Q: What does DFT (PBEsol) give for orthorhombic GaSc2Te in Cmcm, orthorhombic?
A: The net moment is 0.00 μB per atom.

Q: What does r2SCAN+rVV10, without spin-orbit coupling, averaged at 300 K, over all directions give for cubic Bi4Au3Nd3 in I-43d, cubic?
A: The mean hole mass is 1.19 mₑ.

As measured, ZnTe (F-43m) has a band gap of 2.3 eV (300 K).
Q: What does GW (G₀W₀@r2SCAN) give for ZnTe in F-43m (start: r²SCAN)?
A: The calculated band gap is 2.65 eV.

Task: estimate the DFT (r2SCAN) result for a triclinic Ga8Ag7NaSe8S8(1-21) slab in P1, triclinic.
Answer: surface energy 0.40 J/m²